First-principles data

Task: estimate the r2SCAN result for Sr₂Au₂In (C2/c).
Answer: mean Bader charge (Sr) 1.36 e, mean Bader charge (Au) -1.19 e and mean Bader charge (In) -0.34 e

Task: estimate the r2SCAN result for La₃Ru₂Al₃ (C2/m).
Answer: mean Bader charge (La) 1.19 e, mean Bader charge (Ru) -1.99 e and mean Bader charge (Al) 0.13 e

Q: What does r2SCAN give for Y2PdSn (Amm2)?
A: The mean Bader charge (Y) is 1.64 e, the mean Bader charge (Pd) is -1.71 e and the mean Bader charge (Sn) is -1.57 e.

Q: What does r2SCAN give for β-RbSmMo₂O₈?
A: The mean Bader charge (Rb) is 0.91 e, the mean Bader charge (Sm) is 2.31 e, the mean Bader charge (Mo) is 2.74 e and the mean Bader charge (O) is -1.09 e.

Task: estimate the r2SCAN result for V₆MnGa (Amm2).
Answer: mean Bader charge (V) 0.31 e, mean Bader charge (Mn) -0.80 e and mean Bader charge (Ga) -1.03 e

Q: What does r²SCAN+U+rVV10 give for Cr(BF₄)Cl (C2/m)?
A: The mean Bader charge (Cr) is 1.53 e, the mean Bader charge (B) is 2.53 e, the mean Bader charge (Cl) is -0.63 e and the mean Bader charge (F) is -0.85 e.

Task: estimate the r2SCAN result for Cu₃AsS₄ (P-43m).
Answer: mean Bader charge (Cu) 0.57 e, mean Bader charge (As) 0.95 e and mean Bader charge (S) -0.67 e

Task: estimate the r2SCAN result for CmCu2P2 (P-3m1).
Answer: mean Bader charge (Cm) 1.54 e, mean Bader charge (Cu) 0.28 e and mean Bader charge (P) -1.05 e

Task: estimate the r2SCAN result for Ir₃Ge₄ (Pnma).
Answer: mean Bader charge (Ir) -0.75 e and mean Bader charge (Ge) 0.57 e

Q: What does r2SCAN give for MnFe3Ga (P21/m)?
A: The mean Bader charge (Mn) is 0.30 e, the mean Bader charge (Fe) is -0.04 e and the mean Bader charge (Ga) is -0.19 e.

Q: What does r2SCAN give for CaMn₃Al₉ (C2/m)?
A: The mean Bader charge (Ca) is 1.32 e, the mean Bader charge (Mn) is -1.10 e and the mean Bader charge (Al) is 0.22 e.

Q: What does r2SCAN give for Au₆In₂Sn (C2/m)?
A: The mean Bader charge (Au) is -0.43 e, the mean Bader charge (In) is 0.86 e and the mean Bader charge (Sn) is 0.83 e.

Task: estimate the r2SCAN result for ScAu₄ (I4/m).
Answer: mean Bader charge (Sc) 1.72 e and mean Bader charge (Au) -0.43 e

Task: estimate the r2SCAN result for YPdGa₅ (P4/mmm).
Answer: mean Bader charge (Y) 1.52 e, mean Bader charge (Pd) -0.95 e and mean Bader charge (Ga) -0.11 e

Task: estimate the r2SCAN result for RuSeS (P2₁3).
Answer: mean Bader charge (Ru) 0.54 e, mean Bader charge (Se) -0.09 e and mean Bader charge (S) -0.44 e

Q: What does r²SCAN+rVV10 give for GdSbO₂Br₂ (P4mm)?
A: The mean Bader charge (Gd) is 2.10 e, the mean Bader charge (Sb) is 1.89 e, the mean Bader charge (O) is -1.32 e and the mean Bader charge (Br) is -0.67 e.

Q: What does r²SCAN+rVV10 give for ZrS3 (Cmcm)?
A: The mean Bader charge (Zr) is 2.12 e and the mean Bader charge (S) is -0.71 e.

Task: estimate the r²SCAN+rVV10 result for ordered CdTe₀.₂₅Se₀.₇₅ (R3m).
Answer: mean Bader charge (Cd) 0.76 e, mean Bader charge (Te) -0.60 e and mean Bader charge (Se) -0.81 e

Q: What does r²SCAN+U give for BaHoFe2O5 (Pmma)?
A: The mean Bader charge (Ba) is 1.56 e, the mean Bader charge (Ho) is 2.21 e, the mean Bader charge (Fe) is 1.58 e and the mean Bader charge (O) is -1.39 e.

Q: What does r2SCAN give for CrFe₃Rh₁₂ (P4/mmm)?
A: The mean Bader charge (Cr) is 1.04 e, the mean Bader charge (Fe) is 0.78 e and the mean Bader charge (Rh) is -0.28 e.

Q: What does r²SCAN+U give for harmunite (monocalcium ferrite)?
A: The mean Bader charge (Ca) is 1.56 e, the mean Bader charge (Fe) is 1.89 e and the mean Bader charge (O) is -1.34 e.

Task: estimate the r2SCAN result for La₂Pd₄BiAs₃ (P-4m2).
Answer: mean Bader charge (La) 1.63 e, mean Bader charge (Pd) -0.50 e, mean Bader charge (Bi) 0.23 e and mean Bader charge (As) -0.50 e

Q: What does r²SCAN+rVV10 give for Ta3TeBr4Cl3 (P3m1)?
A: The mean Bader charge (Ta) is 1.53 e, the mean Bader charge (Te) is -0.42 e, the mean Bader charge (Br) is -0.59 e and the mean Bader charge (Cl) is -0.61 e.

Task: estimate the r2SCAN result for BaSrRu2Ge2 (P4mm).
Answer: mean Bader charge (Ba) 1.10 e, mean Bader charge (Sr) 1.27 e, mean Bader charge (Ru) -0.61 e and mean Bader charge (Ge) -0.58 e

Task: estimate the r2SCAN result for NiIn₃ (Pnma).
Answer: mean Bader charge (Ni) -0.55 e and mean Bader charge (In) 0.18 e

Q: What does r2SCAN give for ordered Mg₀.₇₅Zn₀.₂₅Pt₃ (P4/mmm)?
A: The mean Bader charge (Mg) is 1.66 e, the mean Bader charge (Pt) is -0.48 e and the mean Bader charge (Zn) is 0.80 e.

Q: What does r²SCAN+rVV10 give for Ba₂ZrS₄ (P2₁/m)?
A: The mean Bader charge (Ba) is 1.51 e, the mean Bader charge (Zr) is 2.01 e and the mean Bader charge (S) is -1.26 e.

Q: What does r2SCAN give for SrMgPdGa (R3m)?
A: The mean Bader charge (Sr) is 1.36 e, the mean Bader charge (Mg) is 1.45 e, the mean Bader charge (Pd) is -1.83 e and the mean Bader charge (Ga) is -0.99 e.

Task: estimate the r2SCAN result for ScWRh₆ (P4/mmm).
Answer: mean Bader charge (Sc) 1.60 e, mean Bader charge (W) 1.13 e and mean Bader charge (Rh) -0.45 e

Q: What does r2SCAN give for Ce₃Cd₂As₆ (P-1)?
A: The mean Bader charge (Ce) is 1.60 e, the mean Bader charge (Cd) is 0.41 e and the mean Bader charge (As) is -0.94 e.

Task: estimate the r2SCAN result for Y₂PdGa₆ (Fm-3m).
Answer: mean Bader charge (Y) 1.59 e, mean Bader charge (Pd) -0.81 e and mean Bader charge (Ga) -0.40 e

Q: What does r²SCAN+rVV10 give for AgInCr4Te8 (F-43m)?
A: The mean Bader charge (Ag) is 0.14 e, the mean Bader charge (In) is 0.81 e, the mean Bader charge (Cr) is 1.03 e and the mean Bader charge (Te) is -0.63 e.